TaNbInC (P-3m1, no. 164); r2SCAN meta-GGA; Ta 5d partial density of states at the Fermi level per eV per Ta atom 0.72; Nb 4d partial density of states at the Fermi level per eV per Nb atom 0.69; In 5s partial density of states at the Fermi level per eV per In atom 0.004; In 5p partial density of states at the Fermi level per eV per In atom 0.13; C 2p partial density of states at the Fermi level per eV per C atom 0.064
Bi2ZrF11 (Ibam); r2SCAN meta-GGA; Bi 6s partial density of states at the Fermi level per eV per Bi atom 0.51; Bi 6p partial density of states at the Fermi level per eV per Bi atom 0.019; Zr 4d partial density of states at the Fermi level per eV per Zr atom 0.098; F 2p partial density of states at the Fermi level per eV per F atom 0.17
Ti6Nb5Au (Immm, no. 71); r2SCAN meta-GGA; Ti 3d partial density of states at the Fermi level per eV per Ti atom 1.30; Nb 4d partial density of states at the Fermi level per eV per Nb atom 1.20; Au 5d partial density of states at the Fermi level per eV per Au atom 0.12
Sc8MgIr2 (C2/m); r2SCAN meta-GGA; Sc 3d partial density of states at the Fermi level per eV per Sc atom 0.83; Ir 5d partial density of states at the Fermi level per eV per Ir atom 0.22
ScZrZn (Cmcm, no. 63); r2SCAN meta-GGA; Sc 3d partial density of states at the Fermi level per eV per Sc atom 0.81; Zr 4d partial density of states at the Fermi level per eV per Zr atom 0.83; Zn 3d partial density of states at the Fermi level per eV per Zn atom 0.012
Zr5Ge2As2 (Cmce, no. 64); r2SCAN meta-GGA; Zr 4d partial density of states at the Fermi level per eV per Zr atom 0.44; Ge 4s partial density of states at the Fermi level per eV per Ge atom 0.006; Ge 4p partial density of states at the Fermi level per eV per Ge atom 0.061; As 4s partial density of states at the Fermi level per eV per As atom 0.003; As 4p partial density of states at the Fermi level per eV per As atom 0.051
NbMnNi2 (P4/mmm); r2SCAN meta-GGA; Nb 4d partial density of states at the Fermi level per eV per Nb atom 0.42; Mn 3d partial density of states at the Fermi level per eV per Mn atom 0.37; Ni 3d partial density of states at the Fermi level per eV per Ni atom 0.35
V12NiGa3 (Pmmm, no. 47); r2SCAN meta-GGA; V 3d partial density of states at the Fermi level per eV per V atom 1.22; Ni 3d partial density of states at the Fermi level per eV per Ni atom 0.53; Ga 4s partial density of states at the Fermi level per eV per Ga atom 0.020; Ga 4p partial density of states at the Fermi level per eV per Ga atom 0.24